First-principles data

* MgYIr4 (F-43m): GGA-PBEsol density of states within about 0.2 eV of the Fermi level 0.918 states/eV per atom, shear modulus (Hill average) 70.66 GPa, Young's modulus (Hill average) 191.1 GPa, elastic constant C11 270.5 GPa, elastic constant C12 188.2 GPa, elastic constant C44 101.5 GPa
* Ca1 La1 Mg2 (Fm-3m): OFR2 density of states within about 0.2 eV of the Fermi level 0.913 states/eV per atom, mean Fermi velocity 3.583 10⁵ m/s